Simulation summary

1. tetragonal Pd<sub>5</sub>Ti<sub>3</sub> (P4/mmm, tetragonal), In-on-Ti substitution (next to 10 Pd and 4 Ti), 1 in 12: HSE ΔE<sub>sub</sub> 0.7 eV
2. Mg2WRh3 (P4/mmm), Au substituting for Rh (next to 8 Mg and 4 Rh), 1 in 12: rev-vdW-DF2 (remark: doubtful: it includes the strain energy of another functional's geometry) ΔE<sub>sub</sub> -1.2 eV
3. trigonal AlAuNiHf (P-3m1, trigonal), Sc-on-Hf substitution, 1 in 8: HSE ΔE<sub>sub</sub> -0.5 eV
4. orthorhombic SnYMg<sub>14</sub> (Amm2, orthorhombic), Ag-on-Mg substitution (site 4 of 7), 1 in 42: GGA-PBEsol ΔE<sub>sub</sub> -0.4 eV